Q: What does DFT-PBEsol give for the band of the O-H stretch of OH bonded to Si (one mode per cell) at the reacting site before the step O-MoOCl3* + NH3 → O-MoOCl2(NH2)* + HCl (earlier: MoOCl4 binds at O-H and loses Cl as HCl) on alpha-cristobalite SiO2 (101) surface carrying 4.9 × 10¹⁴ single silanols/cm² (lateral cell size 1.6 nm²) (remark: not checked against measurements)?
A: The integrated IR absorption intensity per cell, polarised along the surface normal is 8.9 km/mol.